First-principles data

WC gives Al₄Co₅ (I4/mmm) a D(E) averaged from about 0.2 eV below to about 0.2 eV above EF of 1.144 states/eV per atom, a spin polarisation of the electronic states near the Fermi level of -54.23 % and a max. atomic spin moment ms of 0.890 μB.

LDA predicts that BiGa₃Te₂ (I4/mmm) has a D(E) averaged from about 0.2 eV below to about 0.2 eV above EF of 0.380 states/eV per atom.